Calculations on Rb₂TeSeS (No. 9) with r²SCAN+rVV10 yield a net spin moment of 0.00 μB per atom.

With r²SCAN+U, we obtain for Cr₂Ti₃GeO₁₁ (No. 2) a net spin moment of 0.00 μB per atom.

Calculations on CuNb₂AsS₂ (No. 160) with DFT-r2SCAN yield a net spin moment of 0.00 μB per atom.

With DFT-HSE06, we obtain for dipotassium ferrate (No. 62) (remark: the magnetic order is undecided) a net spin moment of 0.00 μB per atom.

With DFT-r2SCAN, we obtain for TiTaO4 (P21/c) a net spin moment of 0.00 μB per atom.

Calculations on Ti₄Ta₂O₁₃ (No. 46) with r²SCANh yield a net spin moment of 0.00 μB per atom.

With r²SCAN+rVV10, we obtain for Au₃Sn (No. 59) a net spin moment of 0.00 μB per atom.

Calculations on LiNdTe₅Se (No. 11) with vdW-DF3-opt2 (remark: 4f moments left out) yield a net spin moment of 0.00 μB per atom.

Calculations on Co2AuO4H (R-3m) with r²SCAN+U yield a net spin moment of 0.00 μB per atom.

With DFT-r2SCAN, we obtain for Sr₄PbO₅ (No. 79) a net spin moment of 0.00 μB per atom.

Calculations on In4SeS4 (C2/m) with r²SCAN+rVV10 yield a net spin moment of 0.00 μB per atom.

Calculations on PtGeS (No. 29) with DFT-HSE06 yield a net spin moment of 0.00 μB per atom.

Calculations on Ni₂Ir (No. 63) with DFT-r2SCAN yield a net spin moment of 0.79 μB per atom.

Calculations on 1T-lithium vanadium disulfide with r²SCANh (remark: the magnetic order is undecided) yield a net spin moment of 0.00 μB per atom.

With DFT-r2SCAN, we obtain for BeGa₂O₄ (No. 62) a net spin moment of 0.00 μB per atom.

Calculations on Pb₃Sb₄O₉ (No. 161) with DFT-r2SCAN yield a net spin moment of 0.00 μB per atom.

With DFT-r2SCAN, we obtain for Tb₂PS (No. 166) (remark: 4f moments left out) a net spin moment of 0.00 μB per atom.

Calculations on CrSiP₂ON₅ (No. 8) with DFT-r2SCAN yield a net spin moment of 0.00 μB per atom.

Calculations on Zn₈TeSe₇ (No. 216) with DFT-r2SCAN yield a net spin moment of 0.00 μB per atom.

Calculations on BaPbGe (Pnma) with DFT-r2SCAN yield a net spin moment of 0.00 μB per atom.

With DFT-r2SCAN, we obtain for Y₃InTe₆ (No. 12) a net spin moment of 0.00 μB per atom.

Calculations on trigonal diyttrium dioxide sulfide with DFT-HSE06 yield a net spin moment of 0.00 μB per atom.

Calculations on Hf2Be2C3 (R-3m) with DFT-r2SCAN yield a net spin moment of 0.00 μB per atom.

Calculations on Sr₇Al₆HfO₁₈ (No. 148) with DFT-r2SCAN yield a net spin moment of 0.00 μB per atom.